1. K3Ac2BiSe6 (C2/m, No. 12): r2SCAN+rVV10 CBM effective mass 1.10 m₀
2. Mo(PO4)F (C2/m, No. 12): r2SCAN+U CBM effective mass 3.00 m₀
3. ZnCr2(SeO3)4 (Pc, No. 7): r2SCAN+U CBM effective mass 1.50 m₀
4. RbAg2F4 (C2/c, No. 15): r2SCAN CBM effective mass 13.00 m₀
5. Cs3ZnH5 (I4/mcm, No. 140): r2SCAN CBM effective mass 0.85 m₀
6. layered LiRhO2: r2SCAN CBM effective mass 1.20 m₀
7. RaCr2(P2O7)2 (P-1, No. 2): r2SCAN+U CBM effective mass 3.40 m₀
8. NaLi2Rh3O6 (C2/m): r2SCAN CBM effective mass 1.40 m₀
9. Na2ThUN4 (P2/m): r2SCAN CBM effective mass 5.90 m₀
10. Ba2ZnSi2O7 (C2/c): r2SCAN CBM effective mass 0.44 m₀
11. Cs2PoO3 (P-3, No. 147): r2SCAN+rVV10 CBM effective mass 1.20 m₀
12. Rb2CoO3 (Cmce, No. 64): r2SCAN+U CBM effective mass 23.00 m₀
13. vacancy-ordered double perovskite cesium hexachlorotungstate(IV): r2SCAN+U+rVV10 CBM effective mass 14.00 m₀
14. Ga2TeSeS (Cc, No. 9): r2SCAN+rVV10 CBM effective mass 0.25 m₀
15. C16H14N4O6 (C2/c, No. 15): r2SCAN+rVV10 CBM effective mass 4.00 m₀
16. C7H16B9N (Cc, No. 9): r2SCAN+rVV10 CBM effective mass 14.00 m₀
17. K3Ge(OH)S3·H2O (P-1): r2SCAN CBM effective mass 0.48 m₀
18. hexagonal trilithium antimonide: r2SCAN CBM effective mass 0.30 m₀
19. C4H6BCrF5N2 (C2/c, No. 15): r2SCAN+rVV10 CBM effective mass 5.10 m₀
20. MoO2(HPO4)·H2O (P21/m): r2SCAN+rVV10 CBM effective mass 2.90 m₀
21. C7H8CuIN2O2 (P-1, No. 2): r2SCAN+rVV10 CBM effective mass 8.00 m₀
22. iridium(IV) fluoride (P2_12_12_1, No. 19): r2SCAN CBM effective mass 7.20 m₀
23. BaSnV2O8 (P-3, No. 147): r2SCAN CBM effective mass 3.80 m₀
24. Li2PbRuCl8 (P-1, No. 2): r2SCAN+rVV10 CBM effective mass 5.40 m₀